Computed values

GaAl2B2P5 [#160] | r2SCAN+D3(BJ) | electron effective mass m* 0.39 m₀
yttrium indium lead oxide YInPb2O7 [#74] | PBEsol (remark: doubtful: the gap is so narrow that the bands may be inverted) | electron effective mass m* 0.17 m₀